crystal; case; theory; result
third transition state for Si–N bond cleavage by aqueous NH2O⁻ in the silicon nitride cluster model Si(NH2)3-NHSiH3; "3 further explicit waters, etchant at 1 mol/L, associative path; at this point: Si-N breaks"; B3LYP-D4/C-PCM; "Si–N_LG distance (LG: leaving group) 2.520 Å; magnitude of the imaginary frequency ν‡ 110 cm⁻¹"
transition state of the gas-phase reaction Si(CH3)3(NHSi(CH3)3) + Si(OH)(OSiH3)3 → Si(OH)(CH3)3 + Si(CH3)3(NHSi(OSiH3)3); "singlet path; second reactant: a molecular model of a lone silanol; surface modeled: silica"; ωB97X-D3(BJ); "breaking silicon–nitrogen bond distance 2.05 Å; MBO of the breaking Si–N bond 0.59; breaking silicon–oxygen bond distance 1.91 Å; MBO of the breaking Si–O bond 0.66; length of the developing silicon–oxygen bond 1.89 Å; Mayer's bond order for the nascent silicon-oxygen bond 0.68"